Hf4N2AsTe in P-6m2, #187, at the lattice parameters of Hf4C2AsTe by HSEsol => density of electronic states g(E) within roughly 0.2 eV on either side of the Fermi level 0.346 states/eV per atom